DFT results

r2SCAN+U run on cubic Mg₃NiO₄ (Pm3̄m, #221) finished: enthalpy of formation = -2.61 eV per atom
r2SCANh run on pyrochlore lutetium titanate (Fd3̄m, #227) finished: enthalpy of formation = -3.64 eV per atom
r2SCAN meta-GGA run on orthorhombic Ti₂Co₃Pt₃ (Pmmm, #47) finished: enthalpy of formation = -0.63 eV per atom
r2SCAN+rVV10 run on B20 cobalt monosilicide (P2₁3, #198) finished: enthalpy of formation = -0.50 eV per atom [experiment: formation enthalpy = -24 kcal/mol (FeSi type)]
r2SCANh run on SrAl2SiO3N2 (P212121) finished: enthalpy of formation = -2.58 eV per atom
r2SCAN+rVV10 run on ScInS3 (Cmc21) finished: enthalpy of formation = -1.44 eV per atom
r2SCAN meta-GGA run on monoclinic lead scandium antimonate (C2/c, #15) finished: enthalpy of formation = -2.06 eV per atom
r2SCAN meta-GGA run on rhombohedral Zn₄SeS₃ (R3m, #160) finished: enthalpy of formation = -0.94 eV per atom